First-principles data

LDA on r²SCAN+rVV10 geometries gives a shorted capacitor of wurtzite Al0.67Sc0.33N (0001) on Ti-ended TiN(111) and under W(110) (8 cation planes thick, ordered alloy with zigzag chains of the rarer cation, rock-salt TiN and bcc W strained to fit the film, abrupt single-domain model, polarized away from the top interface) (remark: not checked against measurements; the bottom electrode is strained by up to 5.6%) an E$_{⊥}$ in the film (normal to the film plane, negative if opposing P) of 3.9 MV/cm.
optB88-vdW on rev-vdW-DF2 geometries gives an ordered monolayer of the thiol C18H38S (R-SH → RS* + ½ H2, R = octadecyl) on bare Ta(110) surface (molecular coverage 4.35 nm⁻², 1 per periodic cell) (remark: this kind of calculation missed its lab check; such changes were mostly too negative; noisy by about 0.05 eV) a work function change upon coating of -2.38 eV.
HSE06 (partly with r²SCAN force constants) + T-matrix and Boltzmann transport gives an In substitutional on C (In$_{\mathrm{C}}$) in 3C-SiC (defect conc. 1E20/cm3, q = +1, 2 unpaired e⁻, excl. free-carrier scattering) (remark: the same calculation in r2SCAN missed its lab check on dopants that give free carriers; leaves out scattering by the defect's spin or reorientation; may not be converged in the phonon mesh; rough, as its electronic state depends on the k-points) a lattice thermal conductivity at 300 K with defect scattering from the mass difference only of 201 W/m·K.
GGA-PBEsol gives the band of the antisymmetric Mo-N stretch of NH bonded to three Mo (the higher in wavenumber of 2 such; one mode per cell) at the reacting site after the step NH2* → NH* + H* (earlier: NH2 is adsorbed alone) on clean Mo(110) surface (cell area 1.1 nm²) (remark: not checked against measurements; the product may have lower forms) an infrared intensity per cell for polarization perpendicular to the surface of 0.0 km/mol.
HSE06 predicts that a Li substitutional on Ga paired with a vacancy on the O sublattice (Li$_{\mathrm{Ga}}$–V$_{\mathrm{O}}$) in monoclinic Ga$_{2}$O$_{3}$ (Ga site with 4 O neighbours at a mean 1.84 Å and O site with 3 Ga neighbours at a mean 1.91 Å, magnetic moment 1 μ_B at q = +1 and 0 μ_B at q = 0) (remark: the carrier changes its orbital on the way; the host also self-traps holes; from an extrapolated curve; such barriers missed their lab check, and real ones can be far lower) has a height of the crossing point above the initial-state minimum in the configuration coordinate diagram, hole capture at q = 0 of 0.01 eV.
LAK on r²SCAN geometries gives an O atom (bonded to 1 In, 2 Ga and 1 Zn; 2.49 Å from the defect) at an O vacancy with one H 4.1 Å away (charge -1; as H on metal; the missing O was bonded to 2 Ga and 1 Zn; the metals nearest to the vacant site are In at 2.0 Å, In at 2.1 Å, In at 2.4 Å, Ga at 2.8 Å and Ga at 3.5 Å) in amorphous InGaZnO4 (remark: such values missed their lab check; a learned potential made the glass; it may ionize in a larger cell; metals trap two of the electrons, and in HSE06 such forms are almost never as stable as charge +1) a ¹⁷O quadrupolar coupling constant C_Q of 1.54 MHz.
r²SCAN+rVV10 predicts that a free-standing (011)-oriented film of polar orthorhombic HfO$_{2}$ (Pmn21, 5 cation layers thick) (a × b × c = 3.4 × 5.1 × 3.8 Å for indexing, each face covered with 1 HF per 43 Å² surface cell, faces identified by the polarization of the as-cut slab) (remark: not checked against measurements; the film left that phase as it relaxed, and what it became depends on the search) has an interplanar spacing of cation planes 1 and 2, indexed from the surface the polarization points toward of 3.144 angstrom, an interplanar spacing of cation planes 2 and 3, indexed from the surface the polarization points toward of 3.155 angstrom, an interplanar spacing of cation planes 3 and 4, indexed from the surface the polarization points toward of 3.160 angstrom and an interplanar spacing of cation planes 4 and 5, indexed from the surface the polarization points toward of 3.153 angstrom.
r²SCAN predicts that a Re substitutional on Al (Re$_{\mathrm{Al}}$) in Al$_{2}$Cu in I4/mcm has a Re Bader charge of -1.86 e, a magnetic moment on the Re atom of 0 Bohr magnetons, a relaxation volume of -4.5 Å3, a shortest rhenium-aluminum distance of 2.50 angstrom and a shortest rhenium-copper distance of 2.71 angstrom.
r²SCAN+rVV10 predicts that a trivalent carbon defect bonded to three silicon atoms near the interface of SiO$_{2}$ on the polar faces of 4H-SiC (0.8 Å into the 4H-SiC from interface 2, the C face, (000-1), of 4H-SiC against SiO2, total charge 0, reaction: C-H + H2O → C-OH + H2) (remark: one path at one site in one model; not checked against measurements) has an E$_{IS}$ − [E(neutral passivated site) + E(H$_{2}$O, gas)] of -0.46 eV and a final-state energy minus the summed energies of the separate neutral passivated site and gas-phase H$_{2}$O molecule of 1.82 eV.
HSE06-D3(BJ)//r²SCAN+rVV10 with a ωB97M-V cluster correction predicts that the reaction N-H* + Ti(C5Me5)(OMe)3 → N-Ti(C5Me5)(OMe)2* + MeOH (first ligand exchange) on (0001) surface of β-Si$_{3}$N$_{4}$ covered with NH$_{2}$ (6.0 nm⁻²) and NH (6.0 nm⁻²) (1.50 nm² supercell) (remark: r2SCAN+rVV10 missed its lab check on barriers) has an activation energy from the adsorbed state of 1.43 eV, an E(TS) − E(separated reactants) of 0.45 eV, a backward activation energy from the adsorbed product complex of 0.95 eV and an overall energy barrier including desorption (largest rise from any state to a subsequent one) of 1.43 eV.
rev-vdW-DF2 gives an ordered monolayer of the alcohol C8H18O (R-OH → RO* + H*, R = octyl, H* on a surface anion) on clean rutile SnO$_{2}$(110) slab (molecular coverage 3.11 nm⁻², 2 per periodic cell) (remark: sensitive to the slab's thickness) a gauche defect count of the molecular tails of 0 per cell, an average number of bonds formed with the substrate of 1 per molecule and a mean bond length between adsorbate O and surface Sn of 2.08 angstrom.
PBEsol ΔSCF on r²SCAN+rVV10 geometries predicts that a C atom (bonded to 3 H and Si; one of 6 alike) of intact adsorbed SiMe3(NHSiMe3) on clean GaAs(110) (adsorption density 0.74 nm⁻²) (remark: not checked against measurements) has a core-level C 1s binding-energy shift (relative to C bonded to 3 H and Si in gaseous SiMe3(NHSiMe3)) of 0.00 eV.
r²SCAN gives Be at an interstitial site (Be$_{\mathrm{i}}$) in NbSi$_{2}$ in P6$_{2}$22 (remark: not checked against measurements) a solution energy of Be relative to bulk Be of 1.28 eV.
r²SCAN predicts that an In atom (neighbours O at 2.11, 2.12, 2.13, 2.15 and 2.25 Å; nearest metal Zn at 2.99 Å; 2.02 Å from the defect) at an O vacancy with one H 2.4 Å away (charge 0; as H on metal; the missing O was bonded to 2 In and 2 Zn; the metals nearest to the vacant site are In at 1.8 Å, In at 2.0 Å, In at 2.5 Å, Zn at 2.5 Å and Zn at 2.8 Å) in amorphous In-Ga-Zn-O (In:Ga:Zn = 5:1:6) (remark: not checked against measurements; a learned potential made the glass; it may ionize in a larger cell; this method's Ga and In couplings were 30 to 70% too small in two measured radicals; the isotropic part lacks core polarization; this form is never the stable one in HSE06) has an isotropic part of the ¹¹⁵In hyperfine tensor of 790 MHz, a ¹¹⁵In A-tensor principal value (smallest by absolute value) of 750 MHz, an intermediate-magnitude principal value of the ¹¹⁵In hyperfine tensor of 753 MHz and a ¹¹⁵In hyperfine interaction along the principal axis of strongest coupling of 866 MHz.
RPBE gives one adsorbed Ni atom on a (111)-oriented Al substrate compressed by 3% along both in-plane directions (remark: not checked against measurements) a ΔE$_{hop}$, easy direction of 0.062 eV and an energy barrier for the exchange mechanism with a surface atom of 0.450 eV.
HSE06 gives Ru on Zr's site in monoclinic ZrO2 in P21/c (charge +2, spin 1, about C1 symmetry, nucleus: O with 1 Ru at 2.01 Å and 3 Zr at 2.21 to 2.34 Å, 2.01 Å from the atom with the most spin) (remark: the ground state is unsure) an a$_{iso}$(¹⁷O) of -2.84 MHz, an anisotropic part b of the ¹⁷O hyperfine interaction (A∥ = a$_{iso}$ + 2b) of 4.74 MHz, a ¹⁷O quadrupole coupling constant of -6.88 MHz, a η$_{Q}$ of 0.18, a ∫(ρ↑ − ρ↓) dV over the atom's Voronoi cell of 0.046 electrons and a l = 0 projected spin population in the atom's PAW sphere of 0.001 electrons.
PBEsol ΔSCF on r²SCAN+rVV10 geometries gives a C atom (in C2H5; bonded to 3 H and C) of the adsorbed product of the step ZnEt2 → ZnEt* + Et* on bare Pd(111) (coverage 0.95 per nm²) (remark: not checked against measurements; the product may have lower forms) a ΔBE (C 1s, adsorbate-free surface WF added) vs. C bonded to 3 H and C in DEZn gas of -1.26 eV.
r²SCAN+rVV10 gives a vacuum-separated ZrO$_{2}$ (100) slab containing 6 cation planes and constructed from the non-centrosymmetric orthorhombic structure (space group Pca2_1) (c as the polar axis, adsorbate-free 1×2 supercell of area 51 Å² containing 1 Ca_Zr and 1 V_O, dopants in the second cation layer from the surface) (remark: not checked against measurements) an E$_{sol}$ per Ca (rocksalt CaO → monoclinic ZrO$_{2}$) of 0.860 eV per Ca and a Δ(E$_{vac}$,near − E$_{vac}$,far) on doping (faces near to and far from the dopants) of 0.53 eV.
r²SCAN+rVV10 predicts that the band of the bend of CH bonded to two C and Hf (mixed with the C-C stretch of CH bonded to two C and Hf; the highest in wavenumber of 6 such; 4 modes per cell) at the reacting site after the step O-H* + HfCp2Cl2 → O-Hf(C5H5)2Cl* + HCl on (101) surface of α-cristobalite SiO$_{2}$ with 4.9 Q³ silanols/nm² (cell area 1.6 nm²) (remark: such values missed their lab check in r2SCAN+rVV10; the product may have lower forms) has a harmonic freq. (intensity-weighted avg.) of 1466 cm-1 and a ν̃_harm with H replaced by ²H of 1352 cm-1.
RPBE//rev-vdW-DF2 gives the dissociation of adsorbed HCHO into adsorbed CH$_{2}$ and O on Ir(111) with 1.9 preadsorbed Cp ligands per nm² (surface cell area 1.61 nm²) (remark: the layer has a lower arrangement that the search missed; the clean surface's cell may differ in width) a ΔΔE_TS (covered − clean, each vs. gas phase) of 0.15 eV.
r²SCAN predicts that a Zn atom (bonded to 4 O; 3.92 Å from the defect) at an O vacancy (charge 0; the missing O was bonded to 1 Ga and 3 Zn; nearest metals Zn at 1.4 Å, Ga at 1.7 Å, Zn at 2.5 Å, Zn at 2.7 Å and Zn at 2.8 Å) in amorphous Ga-Zn oxide (Ga:Zn = 1:2) (remark: not checked against measurements; a learned potential made the glass; with the core hole its sign may differ) has an initial-state Zn 1s binding energy relative to the average for zinc in the defect-free film of 0.20 eV and a change in the atom's initial-state Zn 1s binding energy on introducing the defect of 0.11 eV.
ωB97M-V//ωB97X-D3(BJ) gives the gas-phase dissociative ionization e⁻ + LaH(OEt)2 → La(OEt)2 + H⁺ + 2 e⁻ (remark: not checked against measurements) a thermodynamic threshold (T = 0 K) of 16.34 eV.
r²SCAN on r²SCAN+rVV10 geometries gives intact adsorbed SiMe3(OH) on clean Rh(111) surface (adsorption density 1.01 nm⁻²) a work function after adsorption of 4.04 eV.
r²SCAN predicts that a Zn atom (bonded to 4 O; 3.89 Å from the defect) at an O vacancy holding one H (charge -1; as H on metal; the missing O was bonded to 3 In; nearest metals In at 1.9 Å, In at 2.0 Å, In at 2.7 Å, Zn at 3.0 Å and Zn at 3.1 Å) in amorphous In-Zn-O with In:Zn = 2:1 (remark: such values missed their lab check; a learned potential made the glass; it may ionize in a larger cell; metals trap two of the electrons, and in HSE06 such forms are almost never as stable as charge +1) has a zinc-67 quadrupolar coupling C_Q of -29.8 MHz and an asymmetry parameter η of the electric field gradient tensor of 0.29.